DFT results

compound & space group & theory & volume per atom [A^3/atom] \\
\hline
Rb$_2$Al$_2$Sb$_2$O$_7$ & #164 & r2SCAN+rVV10 & 17.7 \\
CaFe$_2$O$_4$ & #9 & PBE & 15.3 \\
GdMg$_4$Au$_4$ & #139 & r2SCAN & 19.2 \\
AuNbI$_6$ & #163 & r2SCAN+rVV10 & 34.4 \\
Y$_2$MnCrO$_6$ & #14 & r2SCAN & 11.0 \\
VMoBr6 & P-6 & r2SCAN+rVV10 & 26.2 \\
RbYCl$_4$ & #2 & r2SCAN0 & 33.0 \\
Ba2CrMoO6 & Fm-3m & r2SCAN & 12.8 \\